Simulation summary

With rVV10, we obtain for Te replacing Cl (Te_Cl) (site 1 of 3) in monoclinic WCl4 (C2/m) (1 in 24) a total spin magnetic moment of the cell of 1 Bohr magnetons and a maximum spin magnetic moment on a single atom of 0.239 Bohr magnetons.